DFT results

Ga2SSeTe (Cc)
functional: DFT (PBEsol)
hole mass (harmonic mean over directions): 0.457 m_e
shear modulus (Hill average): 18.65 GPa
Young's modulus (Hill average): 46.01 GPa
Poisson's ratio (Hill average): 0.233
longitudinal speed of sound in a polycrystal: 3.340 km/s

Mg2CdZn2Se5 (R3m)
functional: DFT (r2SCAN)
hole mass (harmonic mean over directions): 0.463 m_e

PoHgSe2 (C2/m), sheet, number of layers: 1
functional: rVV10
remark: doubtful
hole mass (harmonic mean over directions): 3.347 m_e

ordered KAlSe1.5S0.5 (P1)
functional: DFT (PBEsol)
hole mass (harmonic mean over directions): 1.239 m_e
highest zone-centre vibration of the computed cell: 470.4 cm⁻¹
median energy of the optical transitions: 6.234 eV
energy of mixing from KAlS2 and KAlSe2 in the C2/c structure: 1.577 meV/atom

Cs2NiBr5 (I4mm)
functional: r2SCAN+rVV10
hole mass (harmonic mean over directions): 1.343 m_e
largest spin moment on one atom: 0.908 μB

CaAu2SiS4 (I222)
functional: SCAN+rVV10
hole mass (harmonic mean over directions): 0.522 m_e
median energy of the optical transitions: 5.841 eV

YTaN2O (Pmc21)
functional: optB86b-vdW
hole mass (harmonic mean over directions): 0.913 m_e

In2NbVO8 (I-4)
functional: DFT (r2SCAN)
hole mass (harmonic mean over directions): 1.901 m_e

LiAg3Cl4 (I-42m)
functional: DFT (r2SCAN)
hole mass (harmonic mean over directions): 1.785 m_e
median energy of the optical transitions: 8.987 eV

Mg2SbPO6 (Cmcm)
functional: SOGGA11
hole mass (harmonic mean over directions): 4.202 m_e

ordered Bi2Te2.25S0.75 (Pm)
functional: r2SCAN+D3(BJ)
hole mass (harmonic mean over directions): 0.275 m_e
energy of mixing from Bi2S3 and Bi2Te3 in the Pnma structure: 24.09 meV/atom

ordered Rb0.25K0.75Cl2 (P1)
functional: DFT (PBEsol)
remark: doubtful
hole mass (harmonic mean over directions): 0.947 m_e

InAlTe3 (Cmc21)
functional: r2SCAN+D3(BJ)-ATM
hole mass (harmonic mean over directions): 0.684 m_e

PdPtSe2O6 (P-1)
functional: mBEEF
hole mass (harmonic mean over directions): 2.502 m_e

ordered Ba0.5Sr0.5CaZnN2 (Amm2)
functional: AM05
hole mass (harmonic mean over directions): 0.691 m_e
energy of mixing from SrCaZnN2 and BaCaZnN2 in the I4mm structure: 11.13 meV/atom

CdAl4SbP3Se (Pm)
functional: DFT (r2SCAN)
hole mass (harmonic mean over directions): 0.332 m_e

Li2BaSiSSe3 (Cm)
functional: DFT (PBEsol)
hole mass (harmonic mean over directions): 0.713 m_e
shear modulus (Hill average): 19.90 GPa
Young's modulus (Hill average): 51.03 GPa
Poisson's ratio (Hill average): 0.282
longitudinal speed of sound in a polycrystal: 4.094 km/s
transverse speed of sound in a polycrystal: 2.255 km/s

ordered In0.25Al0.75As0.5Sb0.5 (Cm)
functional: hybrid DFT (HSE06)
hole mass (harmonic mean over directions): 0.249 m_e

IrPS3Se (C2/m)
functional: rVV10
hole mass (harmonic mean over directions): 0.976 m_e
shear modulus (Hill average): 19.34 GPa
Young's modulus (Hill average): 49.91 GPa
Poisson's ratio (Hill average): 0.290

Na7Ag5Sb4O16 (P2)
functional: hybrid DFT (HSE06)
hole mass (harmonic mean over directions): 1.693 m_e

ordered W0.6Mo0.4SSe (Cm)
functional: HSE06+D3(BJ)
hole mass (harmonic mean over directions): 0.717 m_e

Ni2Ge3O8 (C2/m)
functional: DFT (PBEsol)
remark: doubtful
hole mass (harmonic mean over directions): 2.003 m_e

orthorhombic silicon diphosphide (Pnma), sheet, 2-layer
functional: r2SCAN+rVV10
hole mass (harmonic mean over directions): 8.012 m_e

Cd2Zn3TeSSe3 (Pm)
functional: DFT (PBEsol)
hole mass (harmonic mean over directions): 0.272 m_e
energy of mixing from Cd2Zn3S2Se3 and Cd2Zn3Te2Se3 in the R3m structure: 2.317 meV/atom

ordered Hf0.5Zr0.5SSe (C2/m), sheet, number of layers: 1
functional: r2SCAN+D3(BJ)
hole mass (harmonic mean over directions): 0.232 m_e

PbCdSn2S4 (Pm), sheet, 2-layer
functional: rVV10
remark: doubtful: the gap is so narrow that the bands may be inverted
hole mass (harmonic mean over directions): 0.319 m_e

ZrPt2S2Se4 (Cm)
functional: r2SCAN+D3(BJ)
remark: doubtful
hole mass (harmonic mean over directions): 0.956 m_e

HfTeSe4 (P2/m), sheet, 2-layer
functional: HSE06+D3(BJ)
remark: doubtful
hole mass (harmonic mean over directions): 0.369 m_e

ordered Sb2SSe0.5Te1.5 (Cm), sheet, number of layers: 1
functional: rVV10
hole mass (harmonic mean over directions): 0.654 m_e

BaSrHfS4 (Cmmm)
functional: DFT (PBEsol)
remark: doubtful
hole mass (harmonic mean over directions): 0.821 m_e

KNaTlPO4 (I-4)
functional: MS0
remark: doubtful
hole mass (harmonic mean over directions): 1.426 m_e

RbCdSbBr3Cl3 (P1)
functional: DFT (PBEsol)
remark: doubtful
hole mass (harmonic mean over directions): 3.653 m_e